Formula  Symmetry  System  Functional  Remark  Result
Ga-Zn-O in the amorphous phase (Ga:Zn at. ratio 1:5)  -  O atom (bonded to 3 Ga; 3.87 Å from the defect) at interstitial H (charge +1; as a hydroxyl; nearest metals Ga at 2.5 Å, Zn at 2.6 Å, Zn at 2.9 Å, Zn at 2.9 Å and Zn at 3.0 Å)  LAK on r2SCAN geometries  such values missed their lab check; a learned potential made the glass  C_Q(¹⁷O) 5.69 MHz
reaction Al(EtCp)Cl2* → AlCl2* + (EtCp)* on Al/Ir-terminated IrAl(110)  -  -  optB88-vdW//rev-vdW-DF2  the same calculation in rev-vdW-DF2 missed its lab check; an adsorbate's ring lies on the surface, and has nearly left its metal  activation energy from the adsorbed reactant 0.56 eV
Hf(NH2)2F2 + NH3 → Hf(NH2)3F + HF (gas-phase protonolysis)  -  -  ωB97X-D3(BJ)  -  length of the newly formed Hf–N bond in the first product 2.04 Å; Hf–N Mayer bond order in the first product (new bond) 1.09; partial atomic charge (Hirshfeld) on Hf in product 1 0.84 e; length of the new hydrogen–fluorine bond in the second reaction product 0.93 Å; Mayer's bond order for the new hydrogen-fluorine bond in the second-listed product 0.97
4H-SiC(0001), with one OH on each top Si atom  -  reaction O-H* + ZnEt2 → O-ZnEt* + C2H6 (first ligand exchange), 0.98 nm² cell  HSE06-D3(BJ)//r2SCAN+rVV10 with a CCSD(T) cluster correction  r2SCAN+rVV10 missed its lab check on barriers; on the hexagonally stacked one of this polytype's two terraces  E_act (adsorbed reactants → TS) 0.61 eV; transition-state energy relative to the separated reactants 0.04 eV; ΔE‡_rev (adsorbed products → TS) 2.22 eV; overall barrier for reaction and desorption, taken as the largest uphill energy difference from any earlier to any later state 0.61 eV
the reaction SiH3Cl* → SiH2Cl* + H* on Si-terminated CoSi2(111) precovered with 0.7 iPr-dad per nm²  -  1.49 nm² cell, iPr-dad: 1,4-diisopropyl-1,4-diazabutadiene  r2SCAN+rVV10//rev-vdW-DF2  the same calculation in rev-vdW-DF2 missed its lab check on clean surfaces' barriers; the saddle is mainly another motion than the bond's breaking; DFT didn't follow the whole path  activation energy from the adsorbed reactant 0.23 eV; activation energy of the reverse reaction from the separately adsorbed products 1.65 eV; E_TS relative to the gas-phase reactant -0.16 eV
gas-phase dissociative electron attachment e⁻ + Si(OMe)3(dmp) → Si(OMe)3⁻ + dmp  -  dmp: 3-dimethylaminopropyl  B2GP-PLYP-D3(BJ)//ωB97X-D3(BJ)  not checked against measurements  minimum energy thermochemically required for the reaction at 0 K 2.66 eV
the second transition state in the aqueous cleavage of the Si-N bond of Si(NH2)F2-NHSiH3 (a cluster model of silicon nitride) by water (helped by NH3)  -  3 further explicit waters, etchant at 1 mol/L, associative path; at this point: H transfer  ωB97M-V/SMD//B3LYP-D4  -  Wiberg index of the scissile Si–N bond to the leaving group 0.78; IAO charge on the central Si atom 1.89 e; charge of the departing N atom in the intrinsic atomic orbital basis -1.19 e
amorphous In-Ga-Zn-O (In:Ga:Zn = 5:1:6)  -  O atom (bonded to 3 In and 1 Zn; 2.62 Å from the defect) at interstitial H (charge +1; as a hydroxyl; nearest metals Zn at 2.4 Å, Zn at 2.4 Å, In at 2.6 Å, Ga at 2.7 Å and In at 2.9 Å)  r2SCAN  not checked against measurements; a learned potential made the glass; without the cell's charged background, about 0.2 eV higher per unit of positive charge; with the core hole its sign may differ  initial-state ΔBE(O 1s) vs. the O mean in the defect-free film 0.19 eV; ΔE_B(O 1s, initial state) with respect to the same site in the defect-free cell 0.00 eV
bare Ga2O3(010) in its β phase  -  ordered monolayer of the sulfonic acid C8H18O3S (R-SO3H → RSO3* + H*, R = octyl, H* on a surface anion), 1.46 molecules/nm², 1 per cell  rev-vdW-DF2  -  total number of gauche linkages in the tails 0 per cell; mean molecule–substrate bond count 2 per molecule; mean bond length between adsorbate O and surface Ga 1.94 Å
TiBr2I2 + HI → TiBrI3 + HBr (gas-phase protonolysis)  -  -  transition-state theory with Eckart tunneling on ωB97M-V//ωB97X-D3(BJ)  this method missed its lab check on rates  log10 k_HPL at 100 °C (k in cm³/molecule/s) -23.7; log10 k_HPL at 200 °C (k in cm³/molecule/s) -21.4; log10 k_HPL at 300 °C (k in cm³/molecule/s) -19.9; log10 k_HPL at 400 °C (k in cm³/molecule/s) -18.8
Ru(10-10) with 1.1 F per nm² on its terrace  -  etch step *Ru + *F → RuF(g) (the Ru is an adatom, and takes F from the terrace), 0.92 nm² cell  rev-vdW-DF2//r2SCAN+rVV10  not checked against measurements; its electronic state is in doubt; r2SCAN+rVV10's magnetism here may be an artefact; the open-shell product is less sure  ΔE_rxn including desorption of the products 6.27 eV; energy of the desorbed gaseous product relative to its adsorbed state 6.13 eV; E_des of the product from its lowest-energy adsorbed state found 6.65 eV
amorphous In-Ga-Zn-O (In:Ga:Zn = 10:1:1)  -  Zn atom (bonded to 4 O; 3.95 Å from the defect) at interstitial H (charge -1; as H on metal; nearest metals In at 1.8 Å, In at 2.8 Å, Zn at 2.9 Å, Ga at 3.2 Å and In at 3.2 Å)  r2SCAN  such values missed their lab check; a learned potential made the glass; usually not the lowest form at this charge; includes a lasting rearrangement of the glass  ⁶⁷Zn quadrupolar coupling constant C_Q 21.4 MHz; EFG asymmetry parameter η 0.88
titanium tantalum nitride TiTaN2  I4_1/amd  migration of the fluorine interstitial, highest-D direction, nearly independent of orientation  r2SCAN + harmonic transition-state theory  not checked against measurements; the real crystal is probably full of vacancies, unlike this ideal one; most of the impurity would be trapped at vacancies, so a measured diffusivity would be lower  log₁₀ D (D in m²/s) at 100 °C -20.9; log₁₀ D (D in m²/s) at 400 °C -14.6; log₁₀ D (D in m²/s) at 800 °C -11.6; apparent activation energy of the diffusion coefficient at 400 °C 1.05 eV; log10 of the diffusion pre-exponential factor D_0 (m²/s) at 400 °C -6.7
bare cubic TaN(100), distorted  -  Si atom (bonded to 3 H and Si) of intact adsorbed Si2H6, coverage 0.65 per nm²  r2SCAN ΔSCF on r2SCAN+rVV10 geometries  not checked against measurements; the thin slab distorts; the surface is metastable, as it has a lower form; the slab is probably too thin, so it may be 0.4 eV off; at best metastable, as a reacted form is lower  Si 2p3/2 CLS (reference: Si bonded to 3 H and Si in Si2H6 gas, adsorbate-free surface WF added) -2.60 eV; initial-state part of the Si 2p3/2 XPS chemical shift relative to silicon with 3 H and one Si as bonded neighbors in Si2H6 vapor (work function of the surface before adsorption added) -0.01 eV; Si 2p3/2 binding-energy shift due to final-state screening (relative to Si with bonds to 3 H and Si in Si2H6 vapour, after adding the adsorbate-free surface's work function) -2.59 eV
monoclinic ZrO2  P21/c  Al on Zr's site next to Ga on Zr's site, charge -2, atom: O with 1 Al at 1.92 Å and 2 Zr at 2.13 to 2.17 Å, 1.9 Å from the defect  HSE06 ΔSCF on r2SCAN geometries  such values missed their lab check  O 1s BE shift referenced to the same crystallographic site in the pristine host -0.97 eV; O 1s binding energy minus its site-averaged value in the defect-free lattice -0.72 eV
HfSiO4  I41/amd  La on Hf's site next to Y on Hf's site, charge 0, spin 1, about C1 symmetry, nucleus: Si with 4 O at 1.60 to 1.62 Å, 6.25 Å from the atom with the most spin  r2SCAN on HSE06 geometries  the defect's images may have set the spin's place  local spin population from Voronoi analysis -0.015 electrons